isolated neutral K–Co atom pair, lowest electronic state found, head-on collision, by centre-of-mass energy by scalar-relativistic MP2 (remark: not checked against measurements) -> apsis of the collision at 1 eV 1.811 Å, apsis of the collision at 100 eV 0.894 Å, apsis of the collision at 300 eV 0.692 Å, apsis of the collision at 1000 eV 0.497 Å, apsis of the collision at 3000 eV 0.3317 Å
isolated neutral Ga–Lu atom pair, lowest electronic state found, head-on collision, by centre-of-mass energy by scalar-relativistic LDA (remark: not checked against measurements) -> apsis of the collision at 1000 eV 0.654 Å, apsis of the collision at 3000 eV 0.4785 Å
isolated neutral B–K atom pair, lowest electronic state found, head-on collision, by centre-of-mass energy by scalar-relativistic MP2 (remark: not checked against measurements) -> apsis of the collision at 1000 eV 0.2993 Å, apsis of the collision at 3000 eV 0.1718 Å
isolated neutral He–Te atom pair, lowest electronic state found, head-on collision, by centre-of-mass energy by scalar-relativistic LDA (remark: not checked against measurements) -> apsis of the collision at 1000 eV 0.287 Å, apsis of the collision at 3000 eV 0.1641 Å
an isolated pair of neutral Mn and Zr atoms, lowest electronic state found, head-on collision, by centre-of-mass energy by scalar-relativistic MP2 (remark: not checked against measurements; less sure, as one determinant describes the pair poorly; far from CCSD(T), as second order isn't enough) -> apsis of the collision at 3 eV 1.376 Å, apsis of the collision at 10 eV 1.313 Å
isolated neutral He–Ga atom pair, lowest electronic state found, head-on collision, by centre-of-mass energy by scalar-relativistic CCSD(T) (remark: not checked against measurements) -> apsis of the collision at 1000 eV 0.2272 Å, apsis of the collision at 3000 eV 0.128 Å
isolated neutral He–B atom pair, lowest electronic state found, head-on collision, by centre-of-mass energy by scalar-relativistic MP2 (remark: not checked against measurements) -> apsis of the collision at 1000 eV 0.0921 Å
an isolated pair of neutral Mo and I atoms, lowest electronic state found, head-on collision, by centre-of-mass energy by scalar-relativistic ωB97M-V (remark: not checked against measurements) -> apsis of the collision at 1 eV 2.053 Å, apsis of the collision at 3 eV 1.965 Å, apsis of the collision at 10 eV 1.784 Å, apsis of the collision at 30 eV 1.547 Å, apsis of the collision at 100 eV 1.249 Å, apsis of the collision at 300 eV 0.972 Å
an isolated pair of neutral Nb and Bi atoms, lowest electronic state found, head-on collision, by centre-of-mass energy by scalar-relativistic ωB97M-V (remark: not checked against measurements) -> apsis of the collision at 300 eV 1.000 Å, apsis of the collision at 1000 eV 0.747 Å, apsis of the collision at 3000 eV 0.544 Å
isolated neutral Os–Pt atom pair, lowest electronic state found, head-on collision, by centre-of-mass energy by scalar-relativistic r2SCAN (remark: not checked against measurements; lacks spin-orbit coupling, which matters here) -> apsis of the collision at 1 eV 1.816 Å, apsis of the collision at 3 eV 1.760 Å, apsis of the collision at 10 eV 1.636 Å, apsis of the collision at 30 eV 1.457 Å, apsis of the collision at 100 eV 1.227 Å, apsis of the collision at 300 eV 1.007 Å
an isolated pair of neutral Ne and Zr atoms, lowest electronic state found, head-on collision, by centre-of-mass energy by scalar-relativistic CCSD(T) (remark: not checked against measurements; less sure, as one determinant describes the pair poorly) -> apsis of the collision at 100 eV 0.904 Å
isolated neutral K–Sc atom pair, lowest electronic state found, head-on collision, by centre-of-mass energy by scalar-relativistic PBE0 (remark: not checked against measurements) -> apsis of the collision at 1000 eV 0.4766 Å, apsis of the collision at 3000 eV 0.3117 Å
an isolated pair of neutral Te and Pt atoms, lowest electronic state found, head-on collision, by centre-of-mass energy by scalar-relativistic PBE0 (remark: not checked against measurements; lacks spin-orbit coupling, which matters here) -> apsis of the collision at 1 eV 1.892 Å, apsis of the collision at 3 eV 1.834 Å, apsis of the collision at 10 eV 1.699 Å, apsis of the collision at 30 eV 1.514 Å, apsis of the collision at 100 eV 1.266 Å
isolated neutral Pd–Bi atom pair, lowest electronic state found, head-on collision, by centre-of-mass energy by scalar-relativistic MP2 (remark: not checked against measurements) -> apsis of the collision at 300 eV 1.019 Å
an isolated pair of neutral Nb and Tl atoms, lowest electronic state found, head-on collision, by centre-of-mass energy by scalar-relativistic CCSD(T) (remark: not checked against measurements; lacks spin-orbit coupling, which matters here) -> apsis of the collision at 1 eV 2.174 Å, apsis of the collision at 3 eV 2.053 Å, apsis of the collision at 10 eV 1.823 Å, apsis of the collision at 30 eV 1.555 Å, apsis of the collision at 100 eV 1.248 Å
isolated neutral V–Ni atom pair, lowest electronic state found, head-on collision, by centre-of-mass energy by scalar-relativistic ωB97M-V (remark: not checked against measurements) -> apsis of the collision at 1000 eV 0.514 Å, apsis of the collision at 3000 eV 0.3543 Å